First-principles data

Within optB86b-vdW on r2SCAN geometries, Si solute in W₂C (P3̄1m, No. 162) (Δμi ≤ 0 and vacancy E_f ≥ 0 as the only bounds on the rich limits, no limits from other compounds) (remark: the same calculation in r2SCAN missed its lab check) is found to have an equilibrium activation energy of diffusion by W vacancies, from its most stable site (W-rich) of 3.48 eV and an equilibrium activation energy of diffusion by W vacancies, from its most stable site (C-rich) of 3.41 eV.